Calculated properties

compound & system & method & remark & E$_{vac}$ − E$_{VBM}$ [eV] \\
\hline
W$_{2}$MoS$_{3}$Se$_{3}$ & sheet, uniaxial strain of +2.4% in the sheet plane, transverse to the shortest primitive vector, no Poisson relaxation & HSE06@PBE & doubtful & 5.5 \\
Sb$_{2}$SeTe$_{2}$ & sheet & GGA-PBEsol & doubtful & 5.4 \\
ordered WSe$_{1.5}$Te$_{0.5}$ & sheet, biaxial strain ε$_{∥}$ = +1.6% & DFT-LDA & doubtful & 4.9 \\
GeSc$_{2}$Se$_{4}$ & sheet, biaxial strain ε$_{∥}$ = +1.5% & r2SCAN+rVV10 & doubtful & 5.1 \\